Calculated properties

Ti diffusion along the Σ11 (332)[1-10] symmetric tilt grain boundary in bcc Mo by RPBE (remark: the same calculation in r2SCAN missed its lab check) → Em of the Ti–vacancy complex on Mo sites, ∥ [1-10] 1.77 eV, Em of the Ti–vacancy complex on Mo sites, ∥ [11-3] 1.50 eV, Ti interstitial(cy) migration barrier along [1-10] 1.02 eV, Ti interstitial(cy) migration barrier along [11-3] 0.64 eV